reduced-density amorphous InGaZnO4 (ρ = 5.24 g cm⁻³), O atom (bonded to 2 In and 1 Ga; 2.74 Å from the defect) at interstitial H (charge -1; as H on metal; nearest metals Zn at 1.6 Å, In at 2.0 Å, Ga at 2.9 Å, Ga at 3.1 Å and In at 3.3 Å) by HSE06 on r²SCAN geometries (remark: such values missed their lab check; a learned potential made the glass; usually not the lowest form at this charge) => quadrupole coupling C_Q of ¹⁷O 5.43 MHz